Calculated properties

ωB97X-D3(BJ) run on gaseous InH2(OH2)⁻, singlet, in loosely held pieces, anion of: aquadihydridoindium finished: shortest In–H distance = 1.902 angstrom, In–O distance = 3.780 angstrom
ωB97X-D3(BJ) run on gaseous InH(OMe)2⁺, doublet, rearranged, cation of: hydridodimethoxoindium finished: shortest In–H distance = 1.653 angstrom, shortest In–O distance = 1.935 angstrom